Calculated properties

Within r²SCAN, Ba3Al2Si2 (Immm) is found to have a Drude plasma frequency of 2.10 eV, a √⟨v_F²⟩ of 3.69 ×10⁵ m/s, a ρλ of 42.9 ×10⁻¹⁶ Ω m², an ωp,min of 0.61 eV, an ωp,max of 3.01 eV and a figure of merit ρλ along the optimal transport axis of 22.4 ×10⁻¹⁶ Ω m².
Within r²SCAN, Sc4CoSb (C2/c) is found to have a Drude plasma frequency of 1.44 eV, a √⟨v_F²⟩ of 1.87 ×10⁵ m/s, a ρλ of 48.3 ×10⁻¹⁶ Ω m², an ωp,min of 0.85 eV, an ωp,max of 1.89 eV and a figure of merit ρλ along the optimal transport axis of 28.3 ×10⁻¹⁶ Ω m².
TiNbCAs (P-6m2) was studied in r²SCAN, where its Drude plasma frequency equals 2.25 eV, its √⟨v_F²⟩ equals 3.37 ×10⁵ m/s, its ρλ equals 37.9 ×10⁻¹⁶ Ω m², its ωp,min equals 2.11 eV, its ωp,max equals 2.32 eV and its figure of merit ρλ along the optimal transport axis equals 35.5 ×10⁻¹⁶ Ω m².
Within r²SCAN, Ca5AgGa2 (I4/mcm) is found to have a Drude plasma frequency of 2.32 eV, a √⟨v_F²⟩ of 2.92 ×10⁵ m/s, a ρλ of 29.4 ×10⁻¹⁶ Ω m², an ωp,min of 2.11 eV, an ωp,max of 2.69 eV and a figure of merit ρλ along the optimal transport axis of 25.0 ×10⁻¹⁶ Ω m².
Within r²SCAN, VW4Mo2 (P-1) is found to have a Drude plasma frequency of 6.65 eV, a √⟨v_F²⟩ of 8.06 ×10⁵ m/s, a ρλ of 9.55 ×10⁻¹⁶ Ω m², an ωp,min of 6.45 eV, an ωp,max of 6.94 eV and a figure of merit ρλ along the optimal transport axis of 8.61 ×10⁻¹⁶ Ω m².
Within r²SCAN, BaSr2Ga2Al3 (P63/mmc) is found to have a Drude plasma frequency of 2.66 eV, a √⟨v_F²⟩ of 4.48 ×10⁵ m/s, a ρλ of 33.2 ×10⁻¹⁶ Ω m², an ωp,min of 1.95 eV, an ωp,max of 2.95 eV and a figure of merit ρλ along the optimal transport axis of 29.0 ×10⁻¹⁶ Ω m².
LaYBiTe (R3m) was studied in r2SCAN+rVV10, where its Drude plasma frequency equals 3.95 eV, its √⟨v_F²⟩ equals 6.79 ×10⁵ m/s, its ρλ equals 22.0 ×10⁻¹⁶ Ω m², its ωp,min equals 3.80 eV, its ωp,max equals 4.23 eV and its figure of merit ρλ along the optimal transport axis equals 19.3 ×10⁻¹⁶ Ω m².
La2MnPd3Ge4 (P-4m2) was studied in r²SCAN, where its Drude plasma frequency equals 3.76 eV, its √⟨v_F²⟩ equals 5.01 ×10⁵ m/s, its ρλ equals 18.8 ×10⁻¹⁶ Ω m², its ωp,min equals 1.43 eV, its ωp,max equals 4.50 eV and its figure of merit ρλ along the optimal transport axis equals 13.5 ×10⁻¹⁶ Ω m².
Within r²SCAN, Zn8GaAl2 (C2/m) is found to have a Drude plasma frequency of 10.27 eV, a √⟨v_F²⟩ of 14.8 ×10⁵ m/s, a ρλ of 7.14 ×10⁻¹⁶ Ω m², an ωp,min of 9.55 eV, an ωp,max of 10.80 eV and a figure of merit ρλ along the optimal transport axis of 6.45 ×10⁻¹⁶ Ω m².
Within r²SCAN, Y6Rh5Au (Cmmm) is found to have a Drude plasma frequency of 4.68 eV, a √⟨v_F²⟩ of 5.64 ×10⁵ m/s, a ρλ of 14.2 ×10⁻¹⁶ Ω m², an ωp,min of 4.26 eV, an ωp,max of 4.95 eV and a figure of merit ρλ along the optimal transport axis of 13.1 ×10⁻¹⁶ Ω m².
Sc2ZnGa2 (C2/m) was studied in r²SCAN, where its Drude plasma frequency equals 2.96 eV, its √⟨v_F²⟩ equals 3.77 ×10⁵ m/s, its ρλ equals 23.0 ×10⁻¹⁶ Ω m², its ωp,min equals 2.72 eV, its ωp,max equals 3.16 eV and its figure of merit ρλ along the optimal transport axis equals 21.3 ×10⁻¹⁶ Ω m².
Within r²SCAN, Y2CuZn3 (Pmm2) is found to have a Drude plasma frequency of 4.87 eV, a √⟨v_F²⟩ of 5.01 ×10⁵ m/s, a ρλ of 11.4 ×10⁻¹⁶ Ω m², an ωp,min of 4.48 eV, an ωp,max of 5.58 eV and a figure of merit ρλ along the optimal transport axis of 8.43 ×10⁻¹⁶ Ω m².
Ba2MgRuO6 (Fm-3m) was studied in r²SCAN, where its Drude plasma frequency equals 1.41 eV, its √⟨v_F²⟩ equals 1.34 ×10⁵ m/s, its ρλ equals 34.6 ×10⁻¹⁶ Ω m² and its transport spin polarization Pt equals 100 %.
Ca6AuIn3 (P2_1/m) was studied in r²SCAN, where its Drude plasma frequency equals 1.44 eV, its √⟨v_F²⟩ equals 2.53 ×10⁵ m/s, its ρλ equals 64.8 ×10⁻¹⁶ Ω m², its ωp,min equals 1.09 eV, its ωp,max equals 1.89 eV and its figure of merit ρλ along the optimal transport axis equals 39.8 ×10⁻¹⁶ Ω m².
Within r²SCAN, Ni2Pt2Cu3 (C2/m) is found to have a Drude plasma frequency of 3.21 eV, a √⟨v_F²⟩ of 2.84 ×10⁵ m/s, a ρλ of 16.4 ×10⁻¹⁶ Ω m², an ωp,min of 2.98 eV, an ωp,max of 3.50 eV and a figure of merit ρλ along the optimal transport axis of 15.1 ×10⁻¹⁶ Ω m².
Within r²SCAN, Cu2Au3Al2 (Immm) is found to have a Drude plasma frequency of 6.57 eV, a √⟨v_F²⟩ of 11.1 ×10⁵ m/s, a ρλ of 13.7 ×10⁻¹⁶ Ω m², an ωp,min of 6.19 eV, an ωp,max of 7.16 eV and a figure of merit ρλ along the optimal transport axis of 12.1 ×10⁻¹⁶ Ω m².
NiAu4Zn3 (P4/mmm) was studied in r²SCAN, where its Drude plasma frequency equals 7.34 eV, its √⟨v_F²⟩ equals 9.48 ×10⁵ m/s, its ρλ equals 9.09 ×10⁻¹⁶ Ω m², its ωp,min equals 7.11 eV, its ωp,max equals 7.45 eV and its figure of merit ρλ along the optimal transport axis equals 8.58 ×10⁻¹⁶ Ω m².
Mg3Rh2Ag2 (Cmmm) was studied in r²SCAN, where its Drude plasma frequency equals 5.50 eV, its √⟨v_F²⟩ equals 7.95 ×10⁵ m/s, its ρλ equals 13.5 ×10⁻¹⁶ Ω m², its ωp,min equals 5.36 eV, its ωp,max equals 5.60 eV and its figure of merit ρλ along the optimal transport axis equals 12.5 ×10⁻¹⁶ Ω m².
Within r²SCAN, VNi4Ge (C2/m) is found to have a Drude plasma frequency of 2.73 eV, a √⟨v_F²⟩ of 2.30 ×10⁵ m/s, a ρλ of 16.9 ×10⁻¹⁶ Ω m², an ωp,min of 2.36 eV, an ωp,max of 3.24 eV and a figure of merit ρλ along the optimal transport axis of 12.3 ×10⁻¹⁶ Ω m².
Li2YTl (Fm-3m) was studied in r²SCAN, where its Drude plasma frequency equals 1.87 eV, its √⟨v_F²⟩ equals 3.52 ×10⁵ m/s and its ρλ equals 54.6 ×10⁻¹⁶ Ω m².
Mn5Rh6Ga (Immm) was studied in r²SCAN, where its Drude plasma frequency equals 2.54 eV, its √⟨v_F²⟩ equals 2.72 ×10⁵ m/s, its ρλ equals 22.3 ×10⁻¹⁶ Ω m², its ωp,min equals 2.45 eV, its ωp,max equals 2.71 eV and its figure of merit ρλ along the optimal transport axis equals 20.5 ×10⁻¹⁶ Ω m².
Within r²SCAN, ZrTi3Sb2P2 (P3m1) is found to have a Drude plasma frequency of 2.17 eV, a √⟨v_F²⟩ of 3.22 ×10⁵ m/s, a ρλ of 36.5 ×10⁻¹⁶ Ω m², an ωp,min of 1.90 eV, an ωp,max of 2.30 eV and a figure of merit ρλ along the optimal transport axis of 32.0 ×10⁻¹⁶ Ω m².
Within r²SCAN, TiFeSb (Pnma) is found to have a Drude plasma frequency of 1.80 eV, a √⟨v_F²⟩ of 2.46 ×10⁵ m/s, a ρλ of 41.1 ×10⁻¹⁶ Ω m², an ωp,min of 1.53 eV, an ωp,max of 1.98 eV and a figure of merit ρλ along the optimal transport axis of 33.9 ×10⁻¹⁶ Ω m².
Within r²SCAN, Sr2AmRuO6 (P2_1/c) is found to have a Drude plasma frequency of 0.28 eV, a √⟨v_F²⟩ of 0.99 ×10⁵ m/s, a ρλ of 684 ×10⁻¹⁶ Ω m², an ωp,min of 0.22 eV, an ωp,max of 0.31 eV and a figure of merit ρλ along the optimal transport axis of 584 ×10⁻¹⁶ Ω m².